Within transition-state theory on optB88-vdW//r2SCAN+rVV10 (no better than guessing on published processes), the initial uptake of HfCl4 after the inhibitor acetic acid (100 Pa; a layer with a one-molecule gap in each cell wherever it stays) on bare Mo(110) versus amorphous SiO2 with 4.1 OH per nm² (precursor at 10 Pa) (remark: r2SCAN+rVV10 missed its lab check on sticking probabilities; first steps on ideal surfaces, not a film's selectivity; one patch of a glass that a learned potential made; the slab has a lower form; this approach missed its lab check on selectivity; uptake on SiO2 may be too low) is found to have a base-10 logarithm of the uptake rate on Mo(110) relative to SiO2 at 150 °C of 0.0.